- monoclinic HfO2 (P21/c), Al on Hf's site next to Nb on Hf's site, charge -1, spin 1/2, about C1 symmetry, nucleus: Hf with 7 O at 2.03 to 2.25 Å, 3.38 Å from the atom with the most spin: DD-PBE0 on HSE06 geometries N↑ − N↓ in the atom's Voronoi cell 0.005 electrons
- 4H-SiC (P6₃mc, no. 186), F interstitial adjacent to vanadium incorporated on the Si sublattice, 4H polytype, charge -1, spin 1/2, on the hexagonal site of Si, about Cs symmetry, nucleus: C with 3 Si at 1.83 to 1.90 Å and 1 V at 2.03 Å, 2.03 Å from the atom with the most spin, mean of 3 alike: r²SCAN on HSE06 geometries N↑ − N↓ in the atom's Voronoi cell -0.023 electrons